First-principles data

CoFe$_{2}$MgC in No. 123 was studied in r2SCAN meta-GGA, where its Bader volume averaged over Mg sites equals 5.4 Å³, its Bader volume averaged over Fe sites equals 14.2 Å³, its Bader volume averaged over Co sites equals 14.4 Å³ and its Bader volume averaged over C sites equals 9.7 Å³.
Within r2SCAN meta-GGA, InK$_{3}$F$_{7}$ in No. 8 is found to have a m$_{h}$* along b of 30 m0.
Within r2SCAN meta-GGA, EuNaPS$_{4}$ in No. 11 is found to have a m$_{e}$* along b of 0.59 m0, an electron m* at 20° relative to [10$\bar{1}$] of 0.77 m0 and an electron m* at 6° relative to [101] of 3.3 m0.
Within r²SCAN+rVV10, CuRhSrBa in No. 160 is found to have a Ba 5p electron count per atom (filled states) of 6.0, a mean energy of the filled barium 5p states measured from the Fermi level of -13.76 eV, a Rh 4d electron count per atom (filled states) of 8.9, a mean energy of the filled rhodium 4d states measured from the Fermi level of -1.76 eV, a Cu 3d electron count per atom (filled states) of 9.8 and a mean energy of the filled copper 3d states measured from the Fermi level of -2.84 eV.